First-principles data

Calculations on the (Ti(Hf)–H(i)) defect complex in HfO2 (No. 29) (charge +2, spin 1/2, about C1 symmetry, nucleus: Ti with 7 O at 1.89 to 2.43 Å and 1 H at 2.33 Å, part of the defect, 2.07 Å from the atom with the most spin) with HSE06 (remark: transition-metal guests' couplings missed their lab check; much of the isotropic part may be the PAW potential's error; the electron may be partly the host's own; the orbital term is left out, and may be large) yield an isotropic hyperfine parameter a for ⁴⁷Ti of 4.69 MHz.
Calculations on a surface O atom (bonded to H and 2 La; accepting an H bond from O, donating an H bond to O; 0.4 Å below the adsorbate-free surface's top heavy atom) beside the adsorbed product of the step OH* + H2O2 → OOH* + H2O on hydroxylated hexagonal La2O3(0001) (10.0 OH/nm²) (at a coverage of 0.83/nm²) with PBEsol ΔSCF on r2SCAN+rVV10 geometries (remark: its lab check passed, but had no case like this; one of several forms of this termination; the surface is metastable, as it has a lower form; the substrate's O line converged slowly; the product may have lower forms; a little less sure, as it converged slowly) yield a XPS chemical shift of O 1s from the substrate component of 2.12 eV.
With PBEsol on rescaled r2SCAN geometries, we obtain for a pair of substitutional Co and F atoms on the Cu sublattice of Cu (No. 225) (supercell with 108 lattice sites) (remark: not checked against measurements; only an order of magnitude, with no vibrational entropy) a log₁₀ K_pair at 100 °C (dilute-limit equilibrium ratio of pair concentration to the product of isolated-solute concentrations, all per host atom) of 0.6 and a log₁₀ K_pair at 400 °C (dilute-limit equilibrium ratio of pair concentration to the product of isolated-solute concentrations, all per host atom) of 0.5.
Calculations on a Zn(Si) center in ZrSi2 (No. 63) (lowest of the nonequivalent sites, elemental-reference or zero-vacancy-energy bounds for the rich limits, equilibrium with other compounds disregarded) with r²SCAN (remark: not checked against measurements) yield a dissolution energy of Zn from bulk Zn (Zr-rich) of -0.75 eV and a dissolution energy of Zn from bulk Zn (Si-rich) of 0.04 eV.
With HSE06 on r2SCAN geometries, we obtain for an O atom (bonded to 3 Ga; 2.33 Å from the defect) at an O vacancy holding one H (charge -1; as H on metal; the missing O was bonded to 4 Ga; nearest metals Ga at 1.4 Å, Ga at 1.8 Å, Ga at 2.3 Å, Ga at 2.5 Å and Ga at 3.3 Å) in amorphous In-Ga oxide (In:Ga = 1:5) (remark: such values missed their lab check; a learned potential made the glass; it may ionize in a larger cell; metals trap two of the electrons, and in HSE06 such forms are almost never as stable as charge +1; the sign means little, as η is near 1) a nuclear quadrupole coupling constant C_Q of ¹⁷O of -5.60 MHz.
Calculations on gadolinium-doped Hf0.5Zr0.5O2, antipolar orthorhombic phase (Pbca), 12.5% of cation sites doped, 3.12% of oxygen sites vacant as compensation (epitaxially strained to the (111) plane of the polar phase at 0% biaxial strain, in its own lowest-energy orientation, single Hf14Zr14Gd4O62 SQS) with LDA (remark: not checked against measurements) yield a smallest pseudocubic lattice constant of 5.034 angstrom, a middle pseudocubic lattice parameter of 5.096 angstrom and a length of the longest pseudocubic cell edge of 5.181 angstrom.
With TASK on r2SCAN geometries, we obtain for N-substituted ZnTe (F-43m, 1.56% N occupancy on the Te site, 2.8×10²⁰ cm⁻³) (neutral dopant repeated periodically, cell clamped at the dopant-free r2SCAN+rVV10 lattice, SO coupling ignored) (remark: the same calculation in HSE06 missed its lab check) a band-filling shift of the absorption edge for as many holes in the rigid bands of the dopant-free host of 0.199 eV, a plasma effective mass of holes (undoped host, rigid bands, same carrier density) of 0.507 m₀ and a rigid-band unscreened plasma energy of the pristine host at equal hole density of 0.869 eV.
With r2SCAN+rVV10, we obtain for a surface O atom (bonded to Ti, and to Ti of the adsorbate; 0.4 Å above the adsorbate-free surface's top heavy atom) beside the adsorbed product of the step O-H* + TiCl4 → O-TiCl3* + HCl on hydroxyl-covered anatase TiO2(001) with a terminal OH density of 4.7 × 10¹⁴ cm⁻² (at a coverage of 0.78/nm²) (remark: the real surface's full reconstruction is left out; the product may have lower forms) an O–Ti bond length of 1.86 angstrom and an interatomic distance of the O-Ti bond (substrate to adsorbate) of 1.79 angstrom.